Task: estimate the DD-r2SCAN result for Pt on In's site in zinc-blende InP (F-43m) (net spin 3 μB at charge 0 and 2 μB at charge -1) (remark: the spin is unsure; such values missed their lab check).
Answer: emission linewidth at 0 K for electron capture by the 0 charge state 0.11 eV and emission FWHM at 0 K for hole capture in charge state -1 0.13 eV